First-principles data

Task: estimate the r2SCAN+rVV10 result for the etch step (*O)2SiF2 + COF2(g) → (*O)SiF3 + *OCOF (COF2 breaking the Si-O back bond) on amorphous SiO2 with a surface F coverage of 4.1 nm⁻² (at the Si that starts bonded to F at 1.56, F at 1.58, O at 1.60 and O at 1.61 Å, whose 1.61 Å bond breaks, 1.45 nm² cell) (remark: one patch of a glass that a learned potential made; one site of one small amorphous model; the surface is metastable, as it has a lower form; charges from the smooth valence density).
Answer: QTAIM charge of the reacting O atom in the transition state -1.41 e, QTAIM charge of the reacting Si atom in the transition state 3.29 e, QTAIM charge of the reacting C atom in the transition state 2.26 e and QTAIM charge of the reacting F atom in the transition state -0.69 e

Q: What does r2SCAN+rVV10 give for the reaction O-H* + Mo(MeCp)(CO)2(NO) → O-Mo(CO)2(NO)* + MeCpH (Mo(MeCp)(CO)2(NO) = dicarbonyl(methylcyclopentadienyl)(nitrosyl)molybdenum) at a full inhibitor layer of bis(dimethylamino)dimethylsilane (bound by SiMe2(NMe2)2 + H* → SiC4H12N* + C2H7N; 1.8 per nm²), less one molecule per cell, on amorphous Al2O3 with 7.2 OH per nm² (1.11 nm² cell) (remark: one patch of a glass that a learned potential made; the slab has a lower form)?
A: The q_Bader of the reacting O atom at the transition state is -1.38 e, the q_Bader of the reacting H atom at the transition state is 0.33 e, the q_Bader of the reacting Mo atom at the transition state is 1.77 e and the q_Bader of the reacting C atom at the transition state is -0.15 e.